alpha-GaN, $\mathrm{Mn_{Ga}}$–$\mathrm{N_{i}}$ pair, charge 0, spin 5/2, about C1 symmetry, nucleus: Mn with 5 N at 1.89 to 2.07 Å, part of the defect and with the most spin / HSE (remark: not checked against measurements; a state with opposed spins is lower; not HSE06's ground state; the sign means little, as η is near 1) / manganese-55 quadrupolar coupling constant -27.3 MHz / EFG asymmetry (V$_{xx}$ − V$_{yy}$)/V$_{zz}$ 0.99